DFT results

HSE12s predicts that La2Cu2O5 (space group Pbam) has an electronic DOS in a window of about ±0.4 eV centered on the Fermi energy of 0.192 states/eV per atom.
HSE06 gives a (100) slab of Ag5Pt6 (space group No. 12) (thickness t = 22.1 Å) (remark: doubtful: the k-mesh, or the interpolation on it, may be too coarse) a vacuum work function of 5.3 eV.
rVV10 gives a sheet of AgBrCl (space group Cm) (2 layers) an electronic DOS in a window of about ±0.2 eV centered on the Fermi energy of 0.703 states/eV per atom.
WC gives RuCa2H6 (space group No. 225) a Voigt–Reuss–Hill shear modulus of 44.32 GPa, a VRH Young's modulus of 106.7 GPa, a single-crystal elastic constant C11 of 130.3 GPa, a single-crystal elastic constant C12 of 25.10 GPa, a single-crystal elastic constant C44 of 39.50 GPa and a Poisson's ratio (Voigt–Reuss–Hill average) of 0.204.
PET-OMat-S (machine-learned potential) predicts that a (110) slab of Ag2Au3 (space group No. 139) (thickness t = 8.1 Å) has a γ_surf of 0.8 J/m^2.
AM05 gives a neutral Cs interstitial in CsCaMnCl6 (space group C2) (27-atom cell) a net spin magnetisation per cell of 13 Bohr magnetons and a maximum site-projected spin moment of 4.461 Bohr magnetons.
PET-OMAD-S (machine-learned potential) predicts that a neutral Cd vacancy (next to 4 Se) in Mg2Cd4S3Se3 (space group P3m1) (48-atom cell, from the pure elements) has an E_form of 3.1 eV.
PET-OMAD-S+D3(BJ) (machine-learned potential) gives Sc2Sb2S3Te3 (space group No. 6) a formation enthalpy of -0.9 eV per atom.